Within PBEsol, Al$_3$As$_2$P (P3m1, trigonal) is found to have a transverse speed of sound in a polycrystal of 3.553 km/s and an elastic Debye temperature of 419.7 K.
Cu2O (Pn-3m) was studied in LDA (remark: doubtful), where its transverse speed of sound in a polycrystal equals 0.837 km/s and its elastic Debye temperature equals 123.9 K. Measurements on it find a Debye temperature of 185 K (cuprite, low-temperature limit).
Within r2SCAN, wurtzite gallium(III) phosphide is found to have a transverse speed of sound in a polycrystal of 3.745 km/s and an elastic Debye temperature of 453.2 K. Measurements on GaP (F-43m) find a transverse speed of sound of 3.75 km/s. Measurements on GaP (zincblende, F-43m) find a Debye temperature of 460 K (0 K).
LiSbTe2 (Imma) was studied in PET-OMat-S (machine-learned potential), where its transverse speed of sound in a polycrystal equals 1.901 km/s and its elastic Debye temperature equals 206.6 K.
Within r2SCAN, SiSn (R-3m) is found to have a transverse speed of sound in a polycrystal of 2.502 km/s and an elastic Debye temperature of 276.5 K.
silicon (C2/m, monoclinic) was studied in PBE, where its transverse speed of sound in a polycrystal equals 4.955 km/s and its elastic Debye temperature equals 589.1 K. Experiment gives Si (Fd-3m) a transverse speed of sound of 5420 m/s (average value). Experiment gives Si (phase not stated) a Debye temperature of 645 K (listed as high-temperature value).
Within PBEsol, Pd3Cu (Pmmm) is found to have a transverse speed of sound in a polycrystal of 2.202 km/s and an elastic Debye temperature of 307.8 K.
Within PBE, Ga$_2$AlP$_3$ (I$\bar{4}$m2, tetragonal) is found to have a transverse speed of sound in a polycrystal of 3.804 km/s and an elastic Debye temperature of 456.2 K.